First-principles data

| Crystal | System | Theory | Remark | Result |
|---|---|---|---|---|
| Sb_Ti in TiSi2(111) (C54 phase, Si-terminated, site depth 4.7 Å) | axes chosen so that a < b < c | rev-vdW-DF2 | the clean surface is partly reconstructed | h_Sb above the clean-surface top atomic plane -4.83 angstrom; displacement Δr of Sb from its nominal lattice site 0.16 angstrom; nearest-neighbor Sb–Si distance 2.62 angstrom; nearest-neighbor Sb–Ti distance 3.04 angstrom; partial charge on Sb from Bader analysis -0.01 e; maximum relaxation distance of any host atom 0.35 angstrom |
| Sb in place of one Cu atom 3.6 Å below the Cu(100) surface | - | rev-vdW-DF2 | - | h_Sb above the clean-surface top atomic plane -3.47 angstrom; displacement Δr of Sb from its nominal lattice site 0.08 angstrom; nearest-neighbor Sb–Cu distance 2.62 angstrom; partial charge on Sb from Bader analysis 0.16 e; maximum relaxation distance of any host atom 0.21 angstrom |
| one Sb atom replacing one Si atom 3.2 Å under the Si-terminated (110) face of Mo3Si | - | rev-vdW-DF2 | - | h_Sb above the clean-surface top atomic plane -3.18 angstrom; displacement Δr of Sb from its nominal lattice site 0.05 angstrom; nearest-neighbor Sb–Mo distance 2.72 angstrom; partial charge on Sb from Bader analysis -0.39 e; maximum relaxation distance of any host atom 0.14 angstrom |
| single Sb-for-Si substitution 0.6 Å under the mixed Co–Si termination of CoSi(100) | Sb does not stay on-site when relaxed | rev-vdW-DF2 | - | h_Sb above the clean-surface top atomic plane 1.00 angstrom; displacement Δr of Sb from its nominal lattice site 1.65 angstrom; nearest-neighbor Sb–Co distance 2.43 angstrom; nearest-neighbor Sb–Si distance 2.85 angstrom; partial charge on Sb from Bader analysis 0.18 e; maximum relaxation distance of any host atom 0.07 angstrom |
| Sb_Rh in the outermost atomic layer of Rh(111) | - | rev-vdW-DF2 | - | h_Sb above the clean-surface top atomic plane 0.33 angstrom; displacement Δr of Sb from its nominal lattice site 0.33 angstrom; nearest-neighbor Sb–Rh distance 2.75 angstrom; partial charge on Sb from Bader analysis 0.47 e; maximum relaxation distance of any host atom 0.04 angstrom |
| Sb in place of one Nb atom 4.6 Å below the Nb(110) surface | - | rev-vdW-DF2 | - | h_Sb above the clean-surface top atomic plane -4.54 angstrom; displacement Δr of Sb from its nominal lattice site 0.03 angstrom; nearest-neighbor Sb–Nb distance 2.91 angstrom; partial charge on Sb from Bader analysis -0.85 e; maximum relaxation distance of any host atom 0.11 angstrom |
| Sb in place of one Ni atom 4.4 Å below the Ni-terminated δ-Ni2Si(100) surface | axes b < a < c | rev-vdW-DF2 | run without spin, though it may be magnetic | h_Sb above the clean-surface top atomic plane -4.19 angstrom; displacement Δr of Sb from its nominal lattice site 0.23 angstrom; nearest-neighbor Sb–Ni distance 2.53 angstrom; nearest-neighbor Sb–Si distance 2.65 angstrom; partial charge on Sb from Bader analysis 0.33 e; maximum relaxation distance of any host atom 0.60 angstrom |
| substitutional Sb impurity at a lattice site 4.4 Å beneath the (110) surface of W | - | rev-vdW-DF2 | - | h_Sb above the clean-surface top atomic plane -4.43 angstrom; displacement Δr of Sb from its nominal lattice site 0.01 angstrom; nearest-neighbor Sb–W distance 2.79 angstrom; partial charge on Sb from Bader analysis -0.20 e; maximum relaxation distance of any host atom 0.08 angstrom |
| one Sb atom filling a single Cu vacancy 3.5 Å beneath the Al-terminated (001) facet of CuAl2 (θ) | - | rev-vdW-DF2 | - | h_Sb above the clean-surface top atomic plane -3.04 angstrom; displacement Δr of Sb from its nominal lattice site 0.43 angstrom; nearest-neighbor Sb–Al distance 2.76 angstrom; nearest-neighbor Sb–Cu distance 2.76 angstrom; partial charge on Sb from Bader analysis -1.32 e; maximum relaxation distance of any host atom 0.77 angstrom |
| substitutional Sb impurity at a lattice site 3.8 Å beneath the (100) surface of Ir | - | rev-vdW-DF2 | the real surface reconstructs, unlike this one | h_Sb above the clean-surface top atomic plane -3.75 angstrom; displacement Δr of Sb from its nominal lattice site 0.02 angstrom; nearest-neighbor Sb–Ir distance 2.77 angstrom; partial charge on Sb from Bader analysis 0.91 e; maximum relaxation distance of any host atom 0.08 angstrom |
| single Sb-for-Co substitution 4.1 Å under the mixed Al–Co termination of CoAl(110) | - | rev-vdW-DF2 | - | h_Sb above the clean-surface top atomic plane -3.97 angstrom; displacement Δr of Sb from its nominal lattice site 0.17 angstrom; nearest-neighbor Sb–Al distance 2.63 angstrom; nearest-neighbor Sb–Co distance 2.71 angstrom; partial charge on Sb from Bader analysis -1.14 e; maximum relaxation distance of any host atom 0.36 angstrom |
| Sb in place of one Sc atom 2.6 Å below the Al/Sc-terminated Al3Sc(111) surface | Sb relaxes off the site | rev-vdW-DF2 | - | h_Sb above the clean-surface top atomic plane -1.63 angstrom; displacement Δr of Sb from its nominal lattice site 0.96 angstrom; nearest-neighbor Sb–Al distance 2.88 angstrom; partial charge on Sb from Bader analysis -0.98 e; maximum relaxation distance of any host atom 0.69 angstrom |